Computed values

Formula & Symmetry & System & Theory & Remark & Result \\
\hline
wurtzite gallium nitride & - & defect pair of a lithium-on-gallium substitution and a zinc-on-gallium substitution, net magnetization 2 μB (q = +1), 1 μB (q = 0) & HISS & such values missed their lab check & relaxation energy (charge +1, from the geometry of charge 0) 1.05 eV; Huang Rhys factor (charge +1, from the geometry of charge 0) 25; effective phonon energy (charge +1, along the +1/0 configuration coordinate) 39 meV; relaxation energy (charge 0, from the geometry of charge +1) 1.16 eV; Huang Rhys factor (charge 0, from the geometry of charge +1) 25; effective phonon energy (charge 0, along the +1/0 configuration coordinate) 44 meV \\
wurtzite beryllium oxide & - & interstitial hydrogen, spin-polarized, total moment 0 μB at charge state +1 and 1 μB at charge state 0, not the lowest-energy structure but a metastable one at charge state +1 & r2SCAN & one charge is never the lowest (negative U); from an extrapolated curve; such values missed their lab check & relaxation energy (charge 0, from the geometry of charge +1) 4.16 eV \\
diamond cubic Si & Fd-3m & As on Si's site next to Te on Si's site, net spin 1 μB at charge +2 and 0 μB at charge +1 & r2SCAN & it has rearranged away from the named sites; the pair isn't bound at some charges; one charge would lose its carrier to a band; such values missed their lab check & relaxation energy (charge +1, from the geometry of charge +2) 0.24 eV \\
quartz (silica) & P3₂21 & interstitial fluorine, spin-polarized, total moment 0 μB at charge state +1 and 1 μB at charge state 0, not the lowest-energy structure but a metastable one at charge state 0 & DD-r2SCAN & the same atoms are lower as another defect; a lower electronic state was found; such values missed their lab check & relaxation energy (charge +1, from the geometry of charge 0) 3.56 eV; Huang Rhys factor (charge +1, from the geometry of charge 0) 42; effective phonon energy (charge +1, along the +1/0 configuration coordinate) 82 meV; relaxation energy (charge 0, from the geometry of charge +1) 5.30 eV; Huang Rhys factor (charge 0, from the geometry of charge +1) 120; effective phonon energy (charge 0, along the +1/0 configuration coordinate) 41 meV \\
InGaZnO₄ (IGZO) & P2/m & defect pair of a tin-on-gallium substitution and a gallium vacancy defect, ordered cation arrangement, net magnetization 2 μB (q = 0), 1 μB (q = -1) & r2SCAN & one charge is never the lowest (negative U); the spin is unsure; such values missed their lab check & relaxation energy (charge 0, from the geometry of charge -1) 0.36 eV; Huang Rhys factor (charge 0, from the geometry of charge -1) 7.0; effective phonon energy (charge 0, along the 0/-1 configuration coordinate) 31 meV; relaxation energy (charge -1, from the geometry of charge 0) 0.39 eV; Huang Rhys factor (charge -1, from the geometry of charge 0) 7.5; effective phonon energy (charge -1, along the 0/-1 configuration coordinate) 34 meV \\
quartz-type germanium dioxide & - & aluminum-on-germanium substitution, net magnetization 1 μB (q = 0), 0 μB (q = -1) & HISS & such values missed their lab check & relaxation energy (charge 0, from the geometry of charge -1) 1.26 eV; Huang Rhys factor (charge 0, from the geometry of charge -1) 33; effective phonon energy (charge 0, along the 0/-1 configuration coordinate) 33 meV; relaxation energy (charge -1, from the geometry of charge 0) 1.64 eV; Huang Rhys factor (charge -1, from the geometry of charge 0) 35; effective phonon energy (charge -1, along the 0/-1 configuration coordinate) 42 meV \\
beta-gallium oxide & - & defect pair of a titanium-on-gallium substitution and interstitial hydrogen, Ga site with 6 O ligands, mean bond length 2.00 Å, net spin moment 0 μB when the charge is +2 and 1 μB when it is +1, metastable geometry at charge +1 & r2SCAN & the pair isn't bound at some charges; from an extrapolated curve; such values missed their lab check & relaxation energy (charge +1, from the geometry of charge +2) 0.79 eV; Huang Rhys factor (charge +1, from the geometry of charge +2) 14 \\
ferroelectric orthorhombic hafnium oxide & - & nitrogen-on-oxygen substitution, O site with 4 Hf ligands, mean bond length 2.18 Å, net spin moment 0 μB when the charge is +5 and 1 μB when it is +4, metastable geometry at charge +4 & DD-r2SCAN & it has rearranged away from the named sites; one charge is never the lowest (negative U); an unsure charge correction; a lower structure may be missing; such values missed their lab check & relaxation energy (charge +5, from the geometry of charge +4) 1.47 eV; Huang Rhys factor (charge +5, from the geometry of charge +4) 70; effective phonon energy (charge +5, along the +5/+4 configuration coordinate) 18 meV; relaxation energy (charge +4, from the geometry of charge +5) 1.44 eV; Huang Rhys factor (charge +4, from the geometry of charge +5) 65; effective phonon energy (charge +4, along the +5/+4 configuration coordinate) 19 meV \\
sinoite (disilicon dinitride oxide) & - & iron-on-silicon substitution, net magnetization 5 μB (q = -1), 4 μB (q = -2) & DD-r2SCAN & such values missed their lab check & relaxation energy (charge -1, from the geometry of charge -2) 0.85 eV; Huang Rhys factor (charge -1, from the geometry of charge -2) 14; effective phonon energy (charge -1, along the -1/-2 configuration coordinate) 49 meV; relaxation energy (charge -2, from the geometry of charge -1) 0.81 eV; Huang Rhys factor (charge -2, from the geometry of charge -1) 14; effective phonon energy (charge -2, along the -1/-2 configuration coordinate) 46 meV \\
HfZrO₄ (HZO) & Pc & carbon-on-oxygen substitution, O site, 2 Hf + 2 Zr neighbours at a mean 2.19 Å, net moment 0 μB at charge +2 and 1 μB at charge +1, metastable form at charge +1 & r2SCAN & it has rearranged away from the named sites; one charge is never the lowest (negative U); from an extrapolated curve; such values missed their lab check & relaxation energy (charge +1, from the geometry of charge +2) 0.90 eV; Huang Rhys factor (charge +1, from the geometry of charge +2) 28 \\
anatase titanium dioxide & I4₁/amd & titanium vacancy defect, spin-polarized, total moment 1 μB at charge state -1 and 0 μB at charge state -2, not the lowest-energy structure but a metastable one at charge state -1 & DD-r2SCAN & one charge is never the lowest (negative U); such values missed their lab check & relaxation energy (charge -1, from the geometry of charge -2) 1.65 eV; Huang Rhys factor (charge -1, from the geometry of charge -2) 52; effective phonon energy (charge -1, along the -1/-2 configuration coordinate) 29 meV; relaxation energy (charge -2, from the geometry of charge -1) 1.92 eV; Huang Rhys factor (charge -2, from the geometry of charge -1) 36; effective phonon energy (charge -2, along the -1/-2 configuration coordinate) 50 meV \\
zinc-blende gallium phosphide & F-43m & rhodium-on-gallium substitution, net magnetization 3 μB (q = -1), 2 μB (q = -2) & HISS & such values missed their lab check & relaxation energy (charge -1, from the geometry of charge -2) 0.20 eV; Huang Rhys factor (charge -1, from the geometry of charge -2) 11; effective phonon energy (charge -1, along the -1/-2 configuration coordinate) 17 meV; relaxation energy (charge -2, from the geometry of charge -1) 0.19 eV; Huang Rhys factor (charge -2, from the geometry of charge -1) 11; effective phonon energy (charge -2, along the -1/-2 configuration coordinate) 17 meV \\
monoclinic zirconia & P2₁/c & nitrogen-on-oxygen substitution, O site with 3 Zr ligands, mean bond length 2.09 Å, net spin moment 1 μB when the charge is +2 and 0 μB when it is +1, metastable geometry at charge +2 & r2SCAN & one charge is never the lowest (negative U); such values missed their lab check & relaxation energy (charge +2, from the geometry of charge +1) 1.09 eV; Huang Rhys factor (charge +2, from the geometry of charge +1) 22; effective phonon energy (charge +2, along the +2/+1 configuration coordinate) 43 meV; relaxation energy (charge +1, from the geometry of charge +2) 1.20 eV; Huang Rhys factor (charge +1, from the geometry of charge +2) 24; effective phonon energy (charge +1, along the +2/+1 configuration coordinate) 44 meV \\
4H-SiC & P63mc & Mg on Si's site next to interstitial F, on the hexagonal site of Si, net spin 1 μB at charge -2 and 0 μB at charge -3 & r2SCAN & one charge is never the lowest (negative U); the pair isn't bound at some charges; such values missed their lab check & relaxation energy (charge -2, from the geometry of charge -3) 0.43 eV; Huang Rhys factor (charge -2, from the geometry of charge -3) 8.0; effective phonon energy (charge -2, along the -2/-3 configuration coordinate) 47 meV; relaxation energy (charge -3, from the geometry of charge -2) 0.67 eV; Huang Rhys factor (charge -3, from the geometry of charge -2) 11; effective phonon energy (charge -3, along the -2/-3 configuration coordinate) 58 meV \\
zinc-blende gallium arsenide & - & defect pair of a nitrogen-on-arsenic substitution and interstitial hydrogen, net magnetization 0 μB (q = +1), 1 μB (q = 0) & HISS & such values missed their lab check & relaxation energy (charge +1, from the geometry of charge 0) 0.50 eV; Huang Rhys factor (charge +1, from the geometry of charge 0) 30; effective phonon energy (charge +1, along the +1/0 configuration coordinate) 16 meV; relaxation energy (charge 0, from the geometry of charge +1) 0.38 eV; Huang Rhys factor (charge 0, from the geometry of charge +1) 22; effective phonon energy (charge 0, along the +1/0 configuration coordinate) 17 meV \\
corundum (alumina) & - & defect pair of a magnesium-on-aluminum substitution and interstitial hydrogen, spin-polarized, total moment 1 μB at charge state -1 and 0 μB at charge state -2, not the lowest-energy structure but a metastable one at charge state -1 & r2SCAN & one charge is never the lowest (negative U); the pair isn't bound at some charges; such values missed their lab check & relaxation energy (charge -1, from the geometry of charge -2) 2.41 eV; Huang Rhys factor (charge -1, from the geometry of charge -2) 42; effective phonon energy (charge -1, along the -1/-2 configuration coordinate) 53 meV; relaxation energy (charge -2, from the geometry of charge -1) 2.40 eV; Huang Rhys factor (charge -2, from the geometry of charge -1) 41; effective phonon energy (charge -2, along the -1/-2 configuration coordinate) 54 meV \\
C-type yttrium oxide & - & nickel-on-yttrium substitution, Y site with 6 O ligands, mean bond length 2.28 Å, net spin moment 2 μB when the charge is -1 and 1 μB when it is -2, metastable geometry at charge -2 & HSE06 & such values missed their lab check & relaxation energy (charge -1, from the geometry of charge -2) 1.89 eV \\
wurtzite AlN & P63mc & Ga on Al's site next to a vacancy of Al, net spin 2 μB at charge -1 and 1 μB at charge -2 & r2SCAN & such values missed their lab check & relaxation energy (charge -1, from the geometry of charge -2) 0.47 eV; Huang Rhys factor (charge -1, from the geometry of charge -2) 7.0; effective phonon energy (charge -1, along the -1/-2 configuration coordinate) 52 meV; relaxation energy (charge -2, from the geometry of charge -1) 0.53 eV; Huang Rhys factor (charge -2, from the geometry of charge -1) 7.5; effective phonon energy (charge -2, along the -1/-2 configuration coordinate) 57 meV \\
zircon (ZrSiO₄) & - & interstitial hydrogen, spin-polarized, total moment 1 μB at charge state 0 and 0 μB at charge state -1, not the lowest-energy structure but a metastable one at charge state 0 & DD-r2SCAN & one charge is never the lowest (negative U); such values missed their lab check & relaxation energy (charge 0, from the geometry of charge -1) 2.13 eV; relaxation energy (charge -1, from the geometry of charge 0) 2.65 eV \\
AlSb (aluminum antimonide) & F-43m & tungsten-on-aluminum substitution & DD-RSH-CAM & unreliable, as a larger cell changes the relaxation energy greatly & relaxation energy (electron capture at charge +1) 0.16 eV \\
hexagonal lanthanum oxide & - & vanadium-on-lanthanum substitution, net magnetization 1 μB (q = +1), 2 μB (q = 0) & DD-r2SCAN & such values missed their lab check & relaxation energy (charge +1, from the geometry of charge 0) 1.46 eV; Huang Rhys factor (charge +1, from the geometry of charge 0) 32; effective phonon energy (charge +1, along the +1/0 configuration coordinate) 42 meV; relaxation energy (charge 0, from the geometry of charge +1) 1.47 eV; Huang Rhys factor (charge 0, from the geometry of charge +1) 35; effective phonon energy (charge 0, along the +1/0 configuration coordinate) 38 meV \\
antiferrodistortive strontium titanate & - & palladium-on-titanium substitution, net magnetization 1 μB (q = -1), 2 μB (q = -2) & DD-r2SCAN & depends on the cell's size; may include a distortion of the host itself; such values missed their lab check & relaxation energy (charge -1, from the geometry of charge -2) 1.17 eV; Huang Rhys factor (charge -1, from the geometry of charge -2) 26; effective phonon energy (charge -1, along the -1/-2 configuration coordinate) 39 meV; relaxation energy (charge -2, from the geometry of charge -1) 1.24 eV; Huang Rhys factor (charge -2, from the geometry of charge -1) 27; effective phonon energy (charge -2, along the -1/-2 configuration coordinate) 40 meV \\
bixbyite indium oxide & Ia-3 & selenium-on-oxygen substitution, net magnetization 0 μB (q = +2), 1 μB (q = +1) & HSE06 & one charge is never the lowest (negative U); such values missed their lab check & relaxation energy (charge +2, from the geometry of charge +1) 1.83 eV; Huang Rhys factor (charge +2, from the geometry of charge +1) 51; effective phonon energy (charge +2, along the +2/+1 configuration coordinate) 33 meV; effective phonon energy (charge +1, along the +2/+1 configuration coordinate) 21 meV \\
rock-salt magnesium oxide & - & silver-on-magnesium substitution, net magnetization 1 μB (q = +2), 2 μB (q = +1) & HSE06 & such values missed their lab check & relaxation energy (charge +2, from the geometry of charge +1) 1.08 eV; Huang Rhys factor (charge +2, from the geometry of charge +1) 15; effective phonon energy (charge +2, along the +2/+1 configuration coordinate) 62 meV; relaxation energy (charge +1, from the geometry of charge +2) 1.30 eV; Huang Rhys factor (charge +1, from the geometry of charge +2) 18; effective phonon energy (charge +1, along the +2/+1 configuration coordinate) 64 meV \\
cubic diamond (carbon) & - & defect pair of a substitutional silicon atom and interstitial hydrogen, spin-polarized, total moment 0 μB at charge state +1 and 1 μB at charge state 0, not the lowest-energy structure but a metastable one at charge state +1 & HISS & the pair isn't bound at some charges; such values missed their lab check & relaxation energy (charge +1, from the geometry of charge 0) 0.70 eV; relaxation energy (charge 0, from the geometry of charge +1) 2.52 eV \\
β-Si3N4 & P63/m & B on Si's site next to O on N's site, on the N site with 3 Si neighbours at a mean 1.73 Å, net spin 0 μB at charge 0 and 1 μB at charge -1 & HISS & one charge is never the lowest (negative U); such values missed their lab check & relaxation energy (charge 0, from the geometry of charge -1) 1.62 eV; Huang Rhys factor (charge 0, from the geometry of charge -1) 20; effective phonon energy (charge 0, along the 0/-1 configuration coordinate) 78 meV; effective phonon energy (charge -1, along the 0/-1 configuration coordinate) 71 meV; emission width at 0 K (hole capture at charge -1) 0.93 eV \\
zinc-blende SiGe & - & defect pair of a boron-on-germanium substitution and a germanium vacancy defect, atomically ordered alloy, net magnetization 1 μB/cell (q = 0), 0 μB/cell (q = -1) & HISS & the same atoms are lower as another defect; the spin is unsure; a lower electronic state was found; such values missed their lab check & relaxation energy (charge 0, from the geometry of charge -1) 0.34 eV; Huang Rhys factor (charge 0, from the geometry of charge -1) 21; effective phonon energy (charge 0, along the 0/-1 configuration coordinate) 16 meV; relaxation energy (charge -1, from the geometry of charge 0) 0.28 eV; Huang Rhys factor (charge -1, from the geometry of charge 0) 19; effective phonon energy (charge -1, along the 0/-1 configuration coordinate) 15 meV \\
rutile SnO2 & P42/mnm & Ag on Sn's site, net spin 1 μB at charge 0 and 2 μB at charge -1 & HISS & such values missed their lab check & relaxation energy (charge 0, from the geometry of charge -1) 0.89 eV; Huang Rhys factor (charge 0, from the geometry of charge -1) 16; effective phonon energy (charge 0, along the 0/-1 configuration coordinate) 48 meV; relaxation energy (charge -1, from the geometry of charge 0) 1.02 eV; Huang Rhys factor (charge -1, from the geometry of charge 0) 19; effective phonon energy (charge -1, along the 0/-1 configuration coordinate) 48 meV \\